r2SCAN+rVV10 on rescaled r2SCAN geometries gives nitrogen at an interstitial site (N_i) in AlCTi2 (P6_3/mmc) (in equilibrium with NH3 and H2 at 1 bar each, compound phases excluded) (remark: not checked against measurements; beyond the dilute limit, so only a formal value) a log₁₀ ceq (dissolved N atoms per host atom, T = 100 °C) of 13.1, a log₁₀ ceq (dissolved N atoms per host atom, T = 400 °C) of 7.5 and a log₁₀ ceq (dissolved N atoms per host atom, T = 800 °C) of 5.2.
r2SCAN meta-GGA gives nitrogen at an interstitial site (N_i) in AlCTa2 (P6_3/mmc) (in equilibrium with NH3 and H2 at 1 bar each, compound phases excluded) (remark: not checked against measurements; beyond the dilute limit, so only a formal value) a log₁₀ ceq (dissolved N atoms per host atom, T = 100 °C) of 13.1, a log₁₀ ceq (dissolved N atoms per host atom, T = 400 °C) of 7.5 and a log₁₀ ceq (dissolved N atoms per host atom, T = 800 °C) of 5.1.
PBEsol on rescaled r2SCAN geometries gives nitrogen at an interstitial site (N_i) in CMo2 (Pbcn) (kick-out configuration with N on the C site, in equilibrium with 1 bar NH3 and 1 bar H2, provided no compound precipitates) (remark: not checked against measurements; the lowest interstitial has a host atom off its site, which may take a high barrier to reach; in the undisturbed crystal it would dissolve less, bind to vacancies more strongly and perhaps move faster) a log₁₀ ceq (dissolved N atoms per host atom, T = 100 °C) of -15.7, a log₁₀ ceq (dissolved N atoms per host atom, T = 400 °C) of -8.2 and a log₁₀ ceq (dissolved N atoms per host atom, T = 800 °C) of -4.5.
r2SCAN+rVV10 on rescaled r2SCAN geometries predicts that nitrogen at an interstitial site (N_i) in Re (P6_3/mmc) (in equilibrium with NH3 and H2 at 1 bar each, compound phases excluded) (remark: the same calculation in r2SCAN missed its lab check on heats of solution) has a log₁₀ ceq (dissolved N atoms per host atom, T = 100 °C) of -8.8, a log₁₀ ceq (dissolved N atoms per host atom, T = 400 °C) of -4.4 and a log₁₀ ceq (dissolved N atoms per host atom, T = 800 °C) of -2.2.